DFT results

C on O's site with added H near the interface of amorphous HfO2 on amorphous InGaZn4O7, 0.2 Å into the amorphous HfO2 from interface 1 by HSE06 (remark: one site in one model; the passivant doesn't stay bonded at the defect) -> net spin moment (charge state +4) 1 μB, largest Hirshfeld spin of one atom, on C (charge state +4) 0.44 μB
O-site N with added F close to the a-Al2O3/a-InGaZnO4 interface, 0.2 Å from interface 1 on the amorphous InGaZnO4 side by HSE06 (remark: one site in one model; its depth differs with its charge) -> net spin moment (charge state +6) 0.00 μB
In atom adsorbed on the surface of a freestanding 1T-ZrS2 monolayer by HSE06 (remark: such sites, shapes and spins missed their lab check) -> net spin moment (charge +2) 1 μB, distance from the In atom to its nearest neighbour, S (charge +2) 2.61 Å, height of the In atom above the sheet's outer atomic plane (charge +2) 1.63 Å, Bader charge of the In atom (charge +2) 1.08 e, net spin moment (charge +1) 0.0 μB, distance from the In atom to its nearest neighbour, S (charge +1) 2.98 Å
1H-MoS2 monolayer (free-standing) with one upper-face S replaced by O, plus one Br atom, transition-state structure for through-plane transport by r²SCAN+rVV10 (remark: bonds of the sheet break open; new bonds form within the sheet) -> net spin moment 1 μB, size of the largest atomic moment that opposes the main one (in its PAW sphere) 0.47 μB, size of the largest atomic moment (in its PAW sphere) 0.48 μB
V_O near the SiO2/polar-face 4H-SiC interface (model 3), 2.7 Å inside the amorphous SiO2 layer from interface 1, which it forms with the Si face ((0001)) of 4H-SiC, at a site with 2 bonds to Si by HSE06 (remark: one site in one model) -> net spin moment (charge state +2) 0.00 μB, shortest distance across the vacancy, Si-Si (charge state +2) 4.46 Å
interstitial H near the orthorhombic HfO2(100)/amorphous SiO2 interface, orthorhombic HfO2, 3.5 Å from interface 1, O CN = 1 at q = +1, Hf CN = 3 at q = -1 by HSE06 (remark: one site in one model) -> net spin moment (charge state +1) 0.00 μB, length of the H atom's shortest bond, to O (charge state +1) 0.970 Å, intrinsic atomic orbital (IAO) charge of the H atom (charge state +1) 0.36 e
In on Si's site with added H near the interface of HfO2 on Si(001), 3.0 Å into the Si from interface 1, the upper (001) face of Si against HfO2 by HSE06 (remark: one site in one model; its depth differs with its charge) -> net spin moment (charge state +1) 1 μB, largest Hirshfeld spin of one atom, on Si (charge state +1) 0.13 μB
an O vacancy with added H near the interface of orthorhombic Hf0.5Zr0.5O2(100) on amorphous SiO2, 1.8 Å into the orthorhombic Hf0.5Zr0.5O2 from interface 2 by HSE06 (remark: one site in one model; the passivant doesn't stay bonded at the defect; its depth differs with its charge) -> net spin moment (charge state +2) 1 μB, length of the H atom's shortest bond, to O (charge state +2) 0.965 Å, intrinsic atomic orbital (IAO) charge of the H atom (charge state +2) 0.42 e, largest Hirshfeld spin of one atom, on Zr (charge state +2) 0.33 μB